Q: What does hybrid DFT (HSE06) give for the Nb-Ru-Pt compound NbRu2Pt (space group P4/mmm) (+2.25% shear deformation between [100] and [001]) (remark: without LO-TO splitting)?
A: The highest-frequency Γ mode without LO–TO splitting is 230 cm⁻¹.